First-principles data

IrCoAl<sub>4</sub> in Cmmm, #65, +1.5% [100] uniaxial strain by GGA-PBEsol → density of states within about 0.2 eV of the Fermi level 0.421 states/eV per atom, energy relative to the unstrained cell 3.269 meV/atom, uniaxial stress, positive in tension 4.663 GPa
Zr6NiTe2 in P-62m, +2.4% biaxial strain in the (0001) plane by DFT-LDA → density of states within about 0.2 eV of the Fermi level 0.687 states/eV per atom
MoSnS<sub>2</sub>Te<sub>2</sub>, ultrathin sheet by GGA-PBEsol → density of states within about 0.2 eV of the Fermi level 0.426 states/eV per atom
La<sub>2</sub>FeAlO<sub>6</sub> in P4/mmm, #123 by PBE+U → density of states within about 0.2 eV of the Fermi level 0.031 states/eV per atom, spin polarisation near the Fermi level -4.84 %
BaSrRu<sub>2</sub>O<sub>6</sub> in Imm2, #44 by DFT-LDA → density of states within about 0.2 eV of the Fermi level 0.691 states/eV per atom, spin polarisation near the Fermi level -3.93 %, largest spin moment on one atom 0.974 μB
PdTe in R-3m, #166, constrained to the PtTe lattice by DFT-LDA → density of states within about 0.2 eV of the Fermi level 0.523 states/eV per atom, mean Fermi velocity 7.304 10⁵ m/s
GeSi<sub>3</sub> in C2, #5 by PBE+SOC (remark: doubtful) → density of states within about 0.2 eV of the Fermi level 0.091 states/eV per atom
In4AlN3Sb2 in Cm by GGA-PBE → density of states within about 0.2 eV of the Fermi level 0.250 states/eV per atom
Hf<sub>2</sub>N in P4<sub>2</sub>/mnm, #136, under 4 GPa by optB88-vdW → density of states within about 0.2 eV of the Fermi level 0.431 states/eV per atom
RuCuAg in I4mm, #107, +0.5% (110) biaxial strain by WC → density of states within about 0.2 eV of the Fermi level 0.885 states/eV per atom, mean Fermi velocity 3.959 10⁵ m/s
MnCoNi<sub>6</sub> in Pmm2, #25, +2% uniaxial deformation along [010], cell otherwise fixed by GGA-PBEsol → density of states within about 0.2 eV of the Fermi level 1.198 states/eV per atom, spin polarisation near the Fermi level -57.80 %, largest spin moment on one atom 3.086 μB, energy relative to the unstrained cell 4.402 meV/atom, uniaxial stress, positive in tension 6.362 GPa
Fe2PtCo in Pmmm, on the lattice of Fe2PtPd by GGA-PBEsol → density of states within about 0.2 eV of the Fermi level 1.079 states/eV per atom, mean Fermi velocity 2.928 10⁵ m/s, spin polarisation near the Fermi level -68.56 %, largest spin moment on one atom 2.796 μB
Co<sub>3</sub>NiSi<sub>4</sub> in R3, #146, under 1.5 GPa by GGA-PBEsol → density of states within about 0.2 eV of the Fermi level 0.386 states/eV per atom
IrAl in Pm-3m, #221, constrained to the NiAl lattice by GGA-PBEsol → density of states within about 0.2 eV of the Fermi level 0.180 states/eV per atom, mean Fermi velocity 5.698 10⁵ m/s, shear modulus (Hill average) 175.7 GPa, Young's modulus (Hill average) 464.7 GPa, elastic constant C11 600.3 GPa, elastic constant C12 353.6 GPa
SnSi<sub>3</sub>CGe<sub>3</sub> in Cm, #8, -0.75% (010) biaxial strain by GFN1-xTB (tight binding) → density of states within about 0.2 eV of the Fermi level 0.120 states/eV per atom, energy relative to the unstrained cell 1.089 meV/atom, mean in-plane stress, positive in tension -1.164 GPa
SnGeCO in P3m1, #156 by rSCAN (remark: doubtful) → density of states within about 0.2 eV of the Fermi level 0.058 states/eV per atom
SrAg<sub>2</sub>Al<sub>2</sub> in I4/mmm, #139 by DFT-LDA → density of states within about 0.2 eV of the Fermi level 0.524 states/eV per atom
WPBr in P-6m2, #187, constrained to the WPI lattice by r2SCAN meta-GGA → density of states within about 0.2 eV of the Fermi level 0.983 states/eV per atom
Co<sub>2</sub>FeTl in Fm-3m, #225 by DFT-LDA (remark: doubtful) → density of states within about 0.2 eV of the Fermi level 0.457 states/eV per atom, spin polarisation near the Fermi level -4.15 %
TiTaGe<sub>2</sub> in Pmm2, #25, -1% (100) biaxial strain by SCAN → density of states within about 0.2 eV of the Fermi level 0.424 states/eV per atom, mean Fermi velocity 6.130 10⁵ m/s
Ta<sub>6</sub>O in C2/m, #12 by GGA-PBEsol → density of states within about 0.2 eV of the Fermi level 0.523 states/eV per atom
MoReS<sub>2</sub>Se<sub>2</sub> in P-6m2, #187 by GGA-PBE → density of states within about 0.2 eV of the Fermi level 0.430 states/eV per atom, spin polarisation near the Fermi level 18.41 %, largest spin moment on one atom 0.453 μB
Ti4CN3 in Pm-3m by rVV10 → density of states within about 0.2 eV of the Fermi level 0.373 states/eV per atom
Al<sub>3</sub>Nb<sub>3</sub>C<sub>4</sub> in P3m1, #156 by rev-vdW-DF2 (remark: doubtful: the average over energy may be far from the value at the Fermi level itself, and can even change the other way) → density of states within about 0.2 eV of the Fermi level 0.571 states/eV per atom